Calculated properties

DFT (r2SCAN) predicts that orthorhombic Ru$_2$Ge [Immm] has an atomic volume of 14.4 Å^3/atom.

DD-r2SCANH+SOC gives FrCs4HBr4 [I4/m] a theoretical VBM–CBM gap of 5.54 eV.